Computed values

Task: estimate the DSH result for monoclinic rubidium actinium bismuth sulfide (Rb2AcBiS4) [P2/m] (P = 4 GPa).
Answer: theoretical energy gap 3.2 eV

Q: What does DFT-LDA give for CdI2-type CaI2?
A: The highest Gamma-point phonon wavenumber of the calculated cell is 222.5 cm⁻¹.